Relaxed structures from a DFT study of these cases:
- Mg on Ga's site with added H near the interface of Si3N4 on the polar faces of GaN
- Mg on Ga's site near the interface of Si3N4 on the polar faces of GaN

They can include metastable forms and reference structures, such as a clean host or a free molecule. Learned potentials proposed many of the starting structures, and made any amorphous part.

A periodic cell (Ga74H22MgN146Si50), relaxed in HSE06:
293
Lattice="11.4786 0 0 -0.4415 11.4701 0 -0.2932 -0.2245 23.9293" pbc="T T T"
H 7.251 10.297 0.023
N 10.163 1.23 0.442
N 0.03 6.63 0.538
N 9.184 4.405 0.682
N 6.995 1.965 0.809
N 3.84 2.714 0.835
N 0.763 3.566 0.833
N 6.133 4.981 0.759
N 2.167 8.858 0.836
N 10.54 9.636 0.789
N 4.304 11.088 0.775
N 1.688 0.432 0.855
N 3.057 5.778 0.877
N 8.307 7.358 0.927
N 5.268 8.079 0.897
N 7.42 10.402 1.01
Ga 8.739 2.499 1.253
Ga 9.234 10.971 1.322
Ga 6.532 0.271 1.448
Ga 0.406 1.68 1.361
Ga 5.693 3.172 1.408
Ga 10.953 4.875 1.415
Ga 4.753 6.262 1.415
Ga 1.782 7.03 1.368
Ga 10.136 7.841 1.354
Ga 0.842 10.183 1.396
Ga 3.376 0.902 1.455
Ga 2.584 4.085 1.464
Ga 7.847 5.563 1.456
Ga 3.918 9.338 1.494
Ga 7.001 8.614 1.564
N 0.357 1.743 3.335
N 8.8 2.505 3.267
N 10.97 4.835 3.334
N 10.109 7.848 3.313
N 9.223 10.938 3.299
N 6.535 0.196 3.399
N 3.478 0.949 3.403
N 5.656 3.262 3.366
N 2.572 4.002 3.404
N 7.878 5.551 3.375
N 4.818 6.318 3.382
N 1.692 7.091 3.352
N 3.912 9.365 3.411
N 0.815 10.124 3.366
N 7.006 8.613 3.466
Ga 1.684 0.452 3.986
Ga 10.094 1.238 3.992
Ga 7.014 1.997 3.955
Ga 3.904 2.735 4.027
Ga 0.805 3.511 3.995
Ga 9.213 4.269 3.978
Ga 6.105 5.031 4.018
Ga 3.027 5.807 3.979
Ga -0.051 6.603 4.02
Ga 8.356 7.336 4.021
Ga 2.124 8.863 4.022
Ga 10.532 9.646 3.983
Ga 7.458 10.429 4.008
Ga 5.231 8.084 4.057
Ga 4.347 11.158 4.056
N 7.01 1.989 5.925
N 0.814 3.512 5.948
N 9.218 4.276 5.925
N 3.027 5.806 5.942
N 10.531 9.646 5.941
N 1.691 0.458 5.957
N 10.096 1.225 5.953
N 3.905 2.744 5.975
N 6.118 5.034 5.957
N -0.064 6.585 5.965
N 8.349 7.346 5.96
N 5.228 8.096 5.988
N 2.133 8.878 5.968
N 7.457 10.417 5.956
N 4.346 11.16 5.997
Ga 6.563 0.211 6.596
Ga 3.45 0.967 6.618
Ga 0.384 1.733 6.619
Ga 8.765 2.496 6.58
Ga 5.677 3.246 6.589
Ga 2.58 4.026 6.597
Ga 10.982 4.788 6.586
Ga 7.888 5.553 6.56
Ga 4.788 6.301 6.599
Ga 1.718 7.086 6.589
Ga 10.107 7.879 6.621
Ga 7.006 8.627 6.574
Ga 3.898 9.372 6.612
Ga 0.812 10.153 6.621
Ga 9.219 10.913 6.612
N 8.759 2.502 8.531
N 5.671 3.239 8.54
N 10.996 4.782 8.531
N 7.883 5.56 8.491
N 4.797 6.29 8.545
N 1.732 7.09 8.524
N 6.994 8.634 8.51
N 6.551 0.198 8.557
N 3.453 0.97 8.572
N 0.395 1.728 8.59
N 2.583 4.022 8.556
N 10.115 7.906 8.575
N 3.896 9.36 8.551
N 0.824 10.153 8.59
N 9.216 10.916 8.569
Ga 9.21 4.304 9.122
Ga -0.034 6.588 9.144
Ga 8.322 7.352 9.127
Ga 5.238 8.085 9.142
Ga 10.089 1.238 9.184
Ga 6.997 1.981 9.184
Ga 3.902 2.754 9.21
Ga 0.839 3.514 9.236
Ga 6.135 5.018 9.155
Ga 3.022 5.803 9.199
Ga 2.136 8.858 9.216
Ga 7.445 10.398 9.182
Ga 4.324 11.144 9.172
Ga 1.716 0.447 9.277
Ga 10.553 9.698 9.303
N 0.015 6.564 11.036
N 8.263 7.353 11.016
N 10.062 1.277 11.122
N 9.205 4.344 11.051
N 6.143 4.97 11.109
N 3.034 5.798 11.146
N 5.232 8.054 11.082
N 4.286 11.095 11.112
N 6.995 1.961 11.155
N 3.904 2.759 11.167
N 0.843 3.509 11.237
N 2.143 8.834 11.179
N 7.431 10.397 11.154
N 1.746 0.446 11.261
N 10.576 9.834 11.316
Ga 10.981 4.858 11.624
Mg 10.103 7.893 11.631
Ga 6.484 0.155 11.715
Ga 8.771 2.577 11.69
Ga 7.872 5.63 11.686
Ga 4.815 6.25 11.703
Ga 6.995 8.58 11.69
Ga 3.924 9.284 11.739
Ga 3.509 0.972 11.849
Ga 0.359 1.706 11.838
Ga 5.67 3.216 11.769
Ga 1.685 7.038 11.799
Ga 9.14 11.023 11.813
Ga 2.612 4.054 11.912
Ga 0.922 10.124 11.969
H 3.81 1.137 13.449
H 0.201 1.505 13.383
N 6.1 -0.004 13.549
N 8.938 2.962 13.549
N 10.797 5.212 13.583
N 8.133 5.798 13.616
N 5.029 6.093 13.607
N 6.975 8.284 13.604
N 1.417 7.12 13.75
N 10.017 7.849 13.711
N 4.055 8.677 13.749
N 2.949 4.277 13.799
N 9.008 0.019 13.941
N 5.569 3.13 13.867
H -0.014 4.541 14.003
N 1.552 9.798 13.965
H 6.539 3.369 14.095
Si 9.165 4.572 14.077
H 10.219 8.785 14.062
H 4.268 9.613 14.122
Si 8.347 7.4 14.177
Si 5.483 7.607 14.197
Si -0.161 6.775 14.299
H 0.448 2.655 14.45
Si 4.552 4.641 14.355
Si 2.391 8.338 14.487
H 9.312 11.016 14.486
Si 5.57 1.327 14.561
Si 6.948 11.192 14.626
Si 8.818 1.725 14.71
N 0.55 3.401 15.142
N 7.236 1.384 15.279
Si 2.177 3.903 15.266
Si 0.914 10.593 15.261
N 1.513 0.799 15.513
N 9.213 4.324 15.743
N 10.679 10.617 15.668
N 3.361 2.732 15.846
N 4.644 0.453 15.903
N 10.096 1.829 15.9
N 5.691 7.645 15.909
N 8.464 7.862 15.868
N 6.585 10.178 15.931
N -0.386 6.767 16.031
N 4.698 4.822 16.089
Si 10.617 3.449 16.168
N 2.804 8.035 16.178
Si -0.112 0.788 16.272
Si 3.015 1.173 16.285
H 9.054 5.103 16.366
N 1.945 5.243 16.406
Si 7.025 8.594 16.447
Si 9.803 7.567 16.913
Si 4.376 7.922 16.907
N 1.293 10.025 16.903
Si 5.265 10.865 16.92
Si 4.527 3.33 16.981
H 6.398 2.034 17.057
Si 3.444 5.386 17.204
Si 0.496 5.728 17.175
Si -0.359 10.184 17.301
N 4.246 9.571 17.529
N 11.067 4.197 17.615
Si 2.514 9.157 17.605
N 5.677 2.34 17.715
H 6.811 6.043 17.844
N 2.58 1.352 17.927
N 10.305 8.901 17.938
N -0.157 0.3 17.991
N 9.398 6.416 18.097
N 4.062 6.69 18.104
N 6.84 0.115 18.176
N 3.496 3.995 18.203
N 7.081 8.764 18.157
H 2.04 0.609 18.343
N 0.602 6.734 18.596
H 8.737 2.132 18.675
Si 7.925 5.981 18.804
Si 2.674 2.722 18.941
Si 7.362 10.357 18.881
N 9.648 2.197 19.117
Si 10.06 3.878 19.054
Si 5.894 1.272 19.153
N 8.355 4.417 19.342
N 2.108 8.837 19.336
Si 10.363 0.674 19.418
Si 10.567 6.501 19.385
N 8.975 10.663 19.496
Si 10.105 9.289 19.64
Si 6.5 8.119 19.722
Si 4.277 6.268 19.825
Si 1.604 7.257 19.943
N 4.975 -0.077 19.952
N 1.305 3.024 19.969
N 3.822 2.28 20.114
N 10.93 4.964 20.078
N 5.427 4.895 20.175
N 7.496 6.853 20.25
N 2.565 5.853 20.273
N 9.893 7.766 20.318
N 4.894 7.918 20.27
N 6.638 9.748 20.318
N 6.397 2.471 20.363
Si 7.11 4.035 20.441
N 2.138 0.313 20.503
Si 1.127 4.649 20.616
N -0.028 9.884 20.583
Si 1.718 10.057 20.576
Si 3.772 0.722 20.8
Si 4.896 3.356 20.756
Si 4.781 9.735 20.802
N 10.99 0.928 21.134
Si 1.131 1.595 21.053
H -0.385 10.698 21.098
N 0.693 7.355 21.548
Si 8.69 7.365 21.472
H 0.148 8.214 21.498
N 3.139 9.882 21.667
Si 7.261 10.087 21.916
N 8.37 0.272 22.152
N 7.363 4.294 22.174
N 0.772 4.823 22.322
N 8.197 8.735 22.319
N 4.516 3.626 22.412
N 9.544 6.019 22.359
N 5.529 10.142 22.399
H 7.57 0.813 22.494
N 4.072 0.932 22.473
Si 9.807 1.25 22.507
N 1.675 2.296 22.536
N 10.121 3.025 22.522
H 5.489 6.109 22.558
Si -0.169 6.228 22.647
Si 8.97 4.388 22.839
Si 5.785 4.713 22.94
Si 3.426 2.399 23.045
Si 0.378 3.346 23.043
Si 4.053 10.824 22.957
H 1.929 8.635 23.746
H 10.179 9.396 23.7
H 7.963 7.294 23.848
H 5.016 7.909 23.81
